H2AlCoO4 (space group Cm) by optPBE-vdW => mixing enthalpy with respect to Cmc21 HCoO₂ and Cmc21 HAlO₂ 2.005 meV per atom